Computed values

With r2SCAN+rVV10, we obtain for substitutional As on the Ge site in triclinic ordered GeSe0.25S0.75 [P-1, #2] (ordered alloy, Wyckoff position 2i with 2 S and 1 Se neighbors at an average distance of 2.47 Å) an arsenic Bader net charge at a total defect charge of +1 of 0.77 e and an arsenic Bader net charge at a total defect charge of -1 of 0.28 e. With DFT-r2SCAN, we obtain for substitutional As on the Ta site in Aurivillius-phase SrBi2Ta2O9 [Cmc21, #36] an arsenic Bader net charge at a total defect charge of 0 of 2.85 e and an arsenic Bader net charge at a total defect charge of -2 of 1.85 e.